Simulation summary

r2SCAN+rVV10 run on α-cristobalite SiO2(101) with 4.9 single silanols per nm², band of the O-H stretch of OH bonded to Si (one mode per cell) at the reacting site after the step O-H* + Hf(OMe)4 → O-Hf(OMe)3* + MeOH, 1.6 nm² cell (remark: the product may have lower forms) finished: mean internuclear distance r of the bonds taking part in the stretch = 0.962 Å, longitudinal Cartesian force constant between the bonded atoms = 49.6 eV/Å²
GGA-PBEsol run on otherwise H-covered Si(001)-2×1, band of the symmetric Ge-H stretch of GeH3 bonded to Ge (one mode per cell) at the reacting site after the step GeH4(g) → GeH3* + H* (at the two atoms of one dimer (bare Ge and bare Ge)), 2.4 nm² cell (remark: the product may have lower forms) finished: mean internuclear distance r of the bonds taking part in the stretch = 1.537 Å